Within r2SCAN+rVV10, a freestanding HfO2 membrane with (011) faces and 12 cation layers, derived from the polar oIII polymorph (Pca2_1) (polar axis c, with 1 × (F⁻ added on the positive face and O replaced by F on the negative face) per 37 Å² cell) (remark: not checked against measurements) is found to have a polar displacement at the film center normalized to the bulk value (along the bulk polar direction) of 104 %, an in-plane cation–anion polar displacement magnitude δ∥ at the film center of 0.204 Å and a polar shift of the cation sublattice against the anion sublattice at the slab center, toward the positive face of 0.219 Å.
a free-standing (10-10) film of 6 cation layers cut from wurtzite (P63mc) AlN (2×1 cell, with 3 HF taken up on each face per 31 Å² cell) was studied in r2SCAN+rVV10 (remark: not checked against measurements), where its polar displacement at the film center normalized to the bulk value (along the bulk polar direction) equals 100 %, its in-plane cation–anion polar displacement magnitude δ∥ at the film center equals 0.588 Å and its mid-film cation–anion polar displacement (out-of-plane magnitude) equals 0.000 Å.
a freestanding ZrO2 membrane with (011) faces and 12 cation layers, derived from the polar oIII polymorph (Pca2_1) (polar axis c, 1×2 cell, with 1 × (O²⁻ added on the positive face and O²⁻ taken off on the negative face) per 76 Å² cell) was studied in r2SCAN+rVV10 (remark: not checked against measurements), where its polar displacement at the film center normalized to the bulk value (along the bulk polar direction) equals 106 %, its in-plane cation–anion polar displacement magnitude δ∥ at the film center equals 0.211 Å and its polar shift of the cation sublattice against the anion sublattice at the slab center, toward the positive face equals 0.220 Å.
an unsupported (11-20) nanosheet of 10 cation layers taken from the wurtzite polymorph of ZnO (P6_3mc) (in-plane lattice relaxed, with areas as cut, bare) was studied in r2SCAN+rVV10 (remark: not checked against measurements), where its polar displacement at the film center normalized to the bulk value (along the bulk polar direction) equals 102 %, its in-plane cation–anion polar displacement magnitude δ∥ at the film center equals 0.635 Å and its mid-film cation–anion polar displacement (out-of-plane magnitude) equals 0.000 Å.
a freestanding Hf0.5Zr0.5O2 membrane with (001) faces and 12 cation layers, derived from the polar oIII polymorph (Pca2_1) (polar axis c, Hf and Zr in alternate planes, with 2 H2O taken up on each face and 1 × (H⁺ taken off on the positive face and H⁺ added on the negative face) per 26 Å² cell) was studied in r2SCAN+rVV10 (remark: not checked against measurements), where its polar displacement at the film center normalized to the bulk value (along the bulk polar direction) equals 108 %, its in-plane cation–anion polar displacement magnitude δ∥ at the film center equals 0.002 Å and its polar shift of the cation sublattice against the anion sublattice at the slab center, toward the positive face equals 0.313 Å.
an unsupported (0001) nanosheet of 10 cation layers taken from the wurtzite polymorph of GaN (P6_3mc) (2×2 cell, with 3 × (OH⁻ added on the positive face and H⁺ added on the negative face) per 35 Å² cell) was studied in r2SCAN+rVV10 (remark: not checked against measurements), where its polar displacement at the film center normalized to the bulk value (along the bulk polar direction) equals 101 %, its in-plane cation–anion polar displacement magnitude δ∥ at the film center equals 0.000 Å and its polar shift of the cation sublattice against the anion sublattice at the slab center, toward the positive face equals 0.647 Å.